delafossite CuScO2 (R-3m) was studied in AM05, where its E_f equals -2.37 eV atom⁻¹.
monoclinic ordered Hf0.125Ti0.875N (P2/m) (ε_biax = -1.5% in the (100) plane, all other strains zero) was studied in PET-OMAD-S (machine-learned potential), where its strain energy equals 9.300 meV/atom and its avg. in-plane stress (+ = tension) equals -10.78 GPa.
GeSiN2O (P21) (+1.5% biaxial strain in the (010) plane, other dimensions held) was studied in DFT (PBEsol), where its lowest q = 0 optical phonon frequency ν_opt (minus sign if imaginary) equals 156.1 cm-1, its mean clamped-ion dielectric constant equals 3.705 and its orientationally averaged refractive index in the long-wavelength limit equals 1.925.
Within PET-MAD-S 1.6 (machine-learned potential), zinc-blende tin monocarbide (uniaxial strain ∥ [110]: +0.8%) is found to have a strain energy of 0.666 meV/atom and a uniaxial stress (tension positive) of 1.681 GPa.
Within DFT-LDA, CoZnO2 (P3m1) (remark: not the ground state) is found to have an E_f of -1.21 eV atom⁻¹.
rhombohedral ordered Ga0.4Al0.6As (R3m) was studied in DFT (PBE), where its theoretical E_g (direct) equals 0.820 eV.
Within optB88-vdW, orthorhombic YScIn2N4 (Pmm2) is found to have a m_e* of 0.19 m₀.
Within r2SCAN+rVV10, tetragonal CoAl3 (P4/mmm) ((001)-plane biaxial strain: +2.4%) (remark: doubtful) is found to have a strain energy of 11.07 meV/atom.
trigonal CuAl3 (P-3m1) was studied in EAM (force field), where its elastic modulus C44 equals 24.25 GPa, its Voigt-Reuss-Hill Poisson ratio ν_VRH equals 0.346, its longitudinal wave speed c_L in a polycrystal equals 5.652 km/s, its polycrystalline transverse sound velocity equals 2.740 km/s and its θ_D^el equals 366.6 K.
A sheet of molybdenum(IV) selenide (MoSe2) was studied in DFT (PBEsol), where its a-axis length equals 3.265 angstrom, its ⟨d_NN⟩ equals 2.516 angstrom and its thickness excluding van der Waals radii equals 3.331 angstrom.
trigonal ordered MoSe1.5Te0.5 (P3m1) ((0001)-plane biaxial strain: +1.5%) was studied in PET-OMat-S+D3(BJ) (machine-learned potential), where its strain energy equals 5.726 meV/atom and its avg. in-plane stress (+ = tension) equals 2.880 GPa.
Within DFT (PBE), hexagonal ZrVCo6 (P6_3/mmc) is found to have an a-axis length of 5.164 angstrom and a lattice parameter c of 8.370 angstrom.